Crystal, Case, Functional, Remark, Initial-state Ga 1s binding-energy shift (relative to its element's mean in the defect-free film) [eV], Initial-state Ga 1s binding-energy shift (relative to the same atom without the defect) [eV]
InGaZnO4 in the amorphous phase, "Ga atom (bonded to 4 O; 2.82 Å from the defect) at an O vacancy (charge +2; the missing O was bonded to 1 In and 2 Zn; nearest metals In at 2.2 Å, Zn at 2.4 Å, Zn at 2.5 Å, Ga at 2.7 Å and Ga at 2.8 Å)", r2SCAN, "not checked against measurements; a learned potential made the glass; without the cell's charged background, about 0.2 eV higher per unit of positive charge; with the core hole its sign may differ", 0.04, 0.03